Computed values

formula	symmetry	system	functional	remark	result
Al₃Ga₃Pt₄La₂	No. 191	-	DFT (PBEsol)	-	DOS near E_F (about ±0.4 eV) 0.416 states/eV per atom
V₂Nb₅	No. 12	-	DFT (PBEsol)	-	min. optical phonon freq. at Γ (imag. as negative) 128.2 cm^-1
MoSSe	P63mc	sheet, 1 layer	DFT-LDA	-	theoretical minimum vertical band gap 1.764 eV
GaScO₃	No. 161	-	DFT (PBEsol)	-	theoretical largest gap near E_F 3.877 eV; theoretical energy gap between occupied and unoccupied states 3.877 eV
Sr₃BaF₈	No. 221	-	DFT-LDA	-	formation energy -4.4 eV atom⁻¹
tetradymite-type Sb₂SeTe₂	No. 166	2D slab, 1 layer thick	PBE+D3(BJ)	-	IP 4.9 eV
Ga₄InSb₅	No. 160	(112̄0) face, 6.6 Å slab	RPBE	doubtful: it includes the strain energy of another functional's geometry	surface energy 0.3 J/m²
IrRb₂F₆	No. 164	neutral Irᵢ defect, 27-site supercell, all Δμ = 0 relative to the elemental phases	DFT (PBE)	-	defect formation enthalpy ΔH_f 3.0 eV
CoFe₂Mn	No. 99	(110) face, 8.0 Å slab	rev-vdW-DF2	-	theoretical bandgap 0.0 eV
V₂PAsS₆	No. 8	-	PBE+D3(BJ)	-	DOS near E_F (about ±0.2 eV) 0.511 states/eV per atom; spin polarization around the Fermi energy 99.85 %; maximum atom-resolved spin moment 1.807 μ_B
Rb2SnBr3Cl3	Fmm2	-	DFT (PBE)	-	maximum zone-centre phonon frequency ω_max of the modelled cell 276.1 cm^-1
InGaO3	R3c	neutral Ga vacancy, 40-atom cell, from the pure elements	DFT (PBEsol)	-	defect formation enthalpy ΔH_f 9.2 eV
MoAlB	C2/c	-	DFT (PBEsol)	-	a 3.189 Å; b-axis lattice constant 13.98 Å; lattice parameter c 3.090 Å
In₄AuPt	No. 166	(112̄0) face, 4.6 Å slab	DFT (PBE)	-	DOS near E_F (about ±0.2 eV) 0.537 states/eV per atom
SnTi₂HfO₈	No. 44	-	RPBE	-	formation energy -2.6 eV atom⁻¹
Ni₆PGa₂	No. 189	-	PET-OMat-S (machine-learned potential)	-	second-order elastic constant C44 94.34 GPa; maximum zone-centre phonon frequency ω_max of the modelled cell 428.3 cm^-1
Zn₂Mg₃HgS₄Se₂	No. 8	-	PET-OMAD-S (machine-learned potential)	-	average volume per atom 23 Å³ per atom
MoSi₂C₃	No. 156	neutral Vac_Mo defect (site 1 of 2), 48-atom host supercell	DFT (PBEsol)	-	DOS near E_F (about ±0.4 eV) 0.237 states/eV per atom
antifluorite K₂Se	No. 225	(111) face, 4.3 Å slab	DFT-LDA	-	IP 3.5 eV
rock-salt PbTe	Fm-3m	P substituting for Te, 1 in 16	MACE-MPA-0 (machine-learned potential)	-	substitution energy E_sub 1.6 eV
GaHf₂	No. 140	neutral Gaᵢ defect, 24-atom host supercell	DFT (PBE)	-	largest displacement of a host atom 0.595 Å
Cr₂CoO₄	No. 141	Mn_Co defect, 1/4 substitution	DFT (PBEsol)	-	total spin moment per cell 9.999 μ_B; maximum atom-resolved spin moment 4.147 μ_B
Sn₂HfSe₆	No. 12	2D slab, number of layers: 2	HSE06@PBE	-	electron affinity χ 5.4 eV
GeS₂	-	In_Ge defect in a sheet, 12.5% In-doped	DFT-LDA	-	theoretical largest gap near E_F 1.481 eV; theoretical energy gap between occupied and unoccupied states 0.000 eV
Na2HPO4	P21	F substituting for O (site 4 of 4), 1 in 16	r2SCAN meta-GGA	-	a 5.556 Å; b-axis lattice constant 6.896 Å; lattice parameter c 5.513 Å; avg. dopant–NN distance 1.666 Å; relative change in volume per atom 5.512 %
Ni₂GeSi	No. 11	-	SevenNet-0 (machine-learned potential)	-	average volume per atom 13 Å³ per atom
HgCd₃Se₂S₂	No. 6	-	r2SCAN meta-GGA	-	reciprocal of the direction-averaged inverse hole effective mass 0.229 m0
Sn₂SiGeC₄	No. 115	neutral Si_Ge defect, 32-atom host supercell	HSE06@PBE	-	theoretical largest gap near E_F 2.004 eV; theoretical energy gap between occupied and unoccupied states 2.004 eV
Al2NP	R-3m	(11-20) surface, 7.8 Å film	PBE+D3(BJ)	-	theoretical bandgap 0.0 eV
MoTi₃Si₃Ge	No. 25	with -2.4% equibiaxial strain parallel to (001) in the ordered crystal's frame	r2SCAN meta-GGA	-	DOS near E_F (about ±0.4 eV) 0.562 states/eV per atom
Co2GaAs	-	(001) film, about 9 Å thick (on the ordered crystal's own axes), with Fe for the outermost Co	DFT (PBE)	-	E_vac − E_F 4.3 eV
pyrite-type IrO₂	-	(001) face, 7.3 Å slab	DFT (PBE)	-	E_vac − E_F 5.5 eV